Computed values

Task: estimate the PBEsol result for the band of the bend of OH bonded to Si (mixed with the motion of the slab's own bonds; Si-O stretch of OH bonded to Si; the higher in wavenumber of 2 such; 3 modes per cell) at the reacting site before the step O-H* + HfCl4 → O-HfCl3* + HCl on α-cristobalite SiO2(101) with a single-silanol density of 4.9 nm⁻² (slab model with a cell area of 1.6 nm²) (remark: not checked against measurements).
Answer: out-of-plane IR intensity per cell 27 km/mol

Task: estimate the r2SCAN+rVV10 result for the band of the bend of SiH bonded to two Ge (the higher in wavenumber of 2 such; one mode per cell) at the reacting site after the step H* + H* → H2(g) (with both atoms from the first of two neighbouring top atoms that aren't dimerised (SiH-H and SiH-H); each site atom also has an outer H) on H-covered Ge(001)-2×1, with its top layer of Si (slab model with a cell area of 2.6 nm²) (remark: not checked against measurements; this method's intensities are noisy on Si and Ge, and weak ones by twofold or more; the product may have lower forms).
Answer: out-of-plane IR intensity per cell 0.3 km/mol

Task: estimate the r2SCAN+rVV10 result for the band of the Si-H stretch of SiH bonded to three Si (one mode per cell) at the reacting site before the step H* + Cl* → HCl(g) (at neighbouring atoms of two dimers in one row (Si-H and Ge-Cl)) on otherwise clean Si(001)-(2×1) surface (slab model with a cell area of 2.4 nm²) (remark: not checked against measurements; this method's intensities are noisy on Si and Ge, and weak ones by twofold or more).
Answer: out-of-plane IR intensity per cell 8.1 km/mol

Task: estimate the rev-vdW-DF2 result for the band of the bend of NH bonded to two Si (the 3rd highest in wavenumber of 4 such; one mode per cell) at the reacting site after the step N-H* + Si(nPr)Cl3 → N-Si(nPr)Cl2* + HCl on β-Si3N4(0001) with 6.0 NH2/nm² and 6.0 NH/nm² (slab model with a cell area of 1.5 nm²) (remark: not checked against measurements; the product may have lower forms).
Answer: out-of-plane IR intensity per cell 5.4 km/mol

Task: estimate the PBEsol result for the band of the O-H stretch of OH bonded to three Al (7 modes per cell) on OH-terminated α-Al2O3(0001) with 5.1 terminal OH nm⁻² and 5.1 bridging OH nm⁻² (slab model with a cell area of 1.4 nm²) (remark: not checked against measurements; rough, from few k-points).
Answer: infrared intensity per cell, sum of the two in-plane polarizations 1200 km/mol

Task: estimate the r2SCAN+rVV10 result for the band of the C-H stretch of CH2 bonded to C and three Ru (the higher in wavenumber of 2 such; one mode per cell) at the reacting site before the step Et* + H* → C2H6 (earlier: C2H6 dissociates at a bond to H) on bare Ru(0001) (1.0 nm² cell) (remark: not checked against measurements).
Answer: out-of-plane IR intensity per cell 2.9 km/mol

Q: What does PBEsol give for the band of the C-H stretch of CH2 bonded to C and N (the highest in wavenumber of 3 such; one mode per cell) at the reacting site after the step N-H* + Hf(NEtMe)4 → N-Hf(NEtMe)3* + HNEtMe on AlN(10-10) passivated with one NH2 group on every outermost Al and one H atom on every outermost N (slab model with a cell area of 0.9 nm²) (remark: not checked against measurements; the product may have lower forms)?
A: The out-of-plane IR intensity per cell is 9.7 km/mol.

Q: What does PBEsol give for the band of the bend of OH bonded to two Zr (the highest in wavenumber of 4 such; one mode per cell) at the reacting site after the step O-H* + MoO2Cl2 → O-MoO2Cl* + HCl on hydroxylated m-ZrO2(-111) (4.5 μ-OH per nm²) (slab model with a cell area of 1.3 nm²) (remark: not checked against measurements; the product may have lower forms; rough, from few k-points)?
A: The infrared intensity per cell, sum of the two in-plane polarizations is 140 km/mol.

Q: What does PBEsol give for the band of the symmetric Si-H stretch of SiH2 bonded to two Si (one mode per cell) at the reacting site after the step Si2H6(g) → Si2H5* + H* (at the two atoms of one dimer (bare Si and bare Si)) on clean Si0.25Ge0.75(001)-2×1 (slab model with a cell area of 2.5 nm²) (remark: not checked against measurements; the product may have lower forms; rough, from few k-points)?
A: The infrared intensity per cell, sum of the two in-plane polarizations is 4.6 km/mol.

Q: What does PBEsol give for the band of the wag of OH2 bonded to Hf (mixed with the rock of OH2 bonded to Hf; the higher in wavenumber of 2 such; 3 modes per cell) on hydroxylated (-111) surface of monoclinic HfO2 with 2.3 terminal OH/nm², 2.3 bridging OH/nm² and 2.3 H2O/nm² (slab model with a cell area of 1.3 nm²) (remark: not checked against measurements; rough, from few k-points)?
A: The infrared intensity per cell, sum of the two in-plane polarizations is 320 km/mol.

Q: What does r2SCAN+rVV10 give for the band of the O-H stretch of hydrogen-bonded OH bonded to Si (12 modes per cell) on 4H-SiC(0001), with one OH on each top Si atom (1.0 nm² cell) (remark: not checked against measurements; an idealized termination)?
A: The out-of-plane IR intensity per cell is 140 km/mol.

Task: estimate the rev-vdW-DF2 result for the band of the symmetric Si-H stretch of SiH3 bonded to Si (one mode per cell) at the reacting site after the step SiH4(g) → SiH3* + H* (at the two atoms of one dimer (bare Si and bare Si)) on clean Si0.5Ge0.5(001)-2×1 (slab model with a cell area of 2.5 nm²) (remark: not checked against measurements; the product may have lower forms).
Answer: out-of-plane IR intensity per cell 9.2 km/mol